Formula, Space group, System, Method, Remark, Result
gaseous Ti(NHtBu)(OMe)3, -, name: (tert-butylamido)trimethoxotitanium, ωB97X-D3(BJ), -, zero point energy (ZPE) 7.194 eV
h-BN, P63/mmc, "complex formed by a magnesium dopant on a boron site and an oxygen dopant on a nitrogen site, at the experimental lattice constants, +1 charge state, spin-1/2, near-Cs symmetry", r2SCAN on HSE06 geometries, -, N↑ − N↓ summed over all B atoms 0.02 electrons; N↑ − N↓ summed over all Mg atoms 0.00 electrons; N↑ − N↓ summed over all N atoms 0.98 electrons; N↑ − N↓ summed over all O atoms 0.00 electrons
SiO2(101) (α-cristobalite) with a surface hydroxyl density of 4.9 nm⁻² in the form of single silanols, -, "etch step (*O)3Si(OH) + HF(g) + NH3(g) → (*O)2SiF(OH) + *OH + NH3(g) (HF breaking the Si-O back bond, with NH3 as the proton's relay), 1.63 nm² surface cell", ωB97M-V//r2SCAN+rVV10 with a CCSD(T) cluster correction, not checked against measurements; a proton is already shared or passed in the adsorbed state; other bonds change too, co-adsorption energy of both molecules before reaction (negative if bound) -1.47 eV
zinc-blende GaAs, F-43m, "interstitial Fe, in its lowest form at each charge", HSE06 hybrid DFT, -, "E_f(strained) − E_f(unstrained) for q = +2 at E_F = E_VBM, hydrostatic ΔV/V_0 = -1.5% 116 meV; E_f(strained) − E_f(unstrained) for q = +2 at E_F = E_VBM, hydrostatic ΔV/V_0 = +1.5% -111 meV; E_f(ε) − E_f(0) for charge state q = +2 with E_F at the VBM, biaxial strain ε = -2% in the (001) plane, most favorable orientation 328 meV; E_f(ε) − E_f(0) for charge state q = +2 with E_F at the VBM, biaxial strain ε = +2% in the (001) plane, most favorable orientation 100 meV; strain-induced shift in formation energy for the lowest-energy defect orientation, uniaxial stress along [110], -1% strain, q = +2, E_F = E_VBM 158 meV; strain-induced shift in formation energy for the lowest-energy defect orientation, uniaxial stress along [110], +1% strain, q = +2, E_F = E_VBM 22 meV"